DFT results

With DFT-r2SCAN, we obtain for an O vacancy near the interface of HfO2 on GaN(0001) (2.5 Å into the amorphous HfO2 from interface 1, the Ga face, (0001), of GaN against HfO2, at a site bonded to 3 Hf) (remark: one site in one model; shallow levels aren't counted; a lower structure may be missing) a lowest-energy charge state over the entire GaN bandgap of 2 e.

With DFT-r2SCAN, we obtain for an H interstitial near where Al₂O₃ meets the (0001) face of GaN (2.5 Å into the GaN from interface 1, the Ga face, (0001), of GaN against Al2O3, bonded to 1 N at charge +1, bonded to 2 Ga at charge -1) (remark: one site in one model; shallow levels aren't counted; its depth differs with its charge) a lowest-energy charge state over the entire GaN bandgap of 1 e.

Calculations on interstitial H at the interfaces of SiO₂ on both polar surfaces of GaN (3.9 Å into the amorphous SiO2 from interface 2, the N face, (000-1), of GaN against SiO2, bonded to 1 O at charge +1, bonded to 1 Ga at charge -1) with DFT-HSE06 (remark: one site in one model; shallow levels aren't counted) yield a lowest-energy charge state over the entire GaN bandgap of 1 e.

With HISS, we obtain for an N dangling bond (backed by three Ga) with added H near the interface of Al2SiO5 on GaN(0001) (1.2 Å into the GaN from interface 2, the N face, (000-1), of GaN against Al2SiO5) (remark: one site in one model; shallow levels aren't counted; a lower structure may be missing) a lowest-energy charge state over the entire GaN bandgap of 0.00 e.

Calculations on an N dangling bond (backed by two Si and one Ga) with added H near the interface of Si3N4 on the polar faces of GaN (1.4 Å into the amorphous Si3N4 from interface 1, the Ga face, (0001), of GaN against Si3N4) with HISS (remark: one site in one model; shallow levels aren't counted; a lower structure may be missing) yield a lowest-energy charge state over the entire GaN bandgap of 0.00 e.

With HISS, we obtain for an N vacancy with added O near the interface of pseudomorphic Al0.25Ga0.75N on GaN(0001) (1.6 Å into the GaN from interface 1, the Ga face, (0001), of GaN against Al0.25Ga0.75N) (remark: one site in one model; shallow levels aren't counted) a lowest-energy charge state over the entire GaN bandgap of 1 e.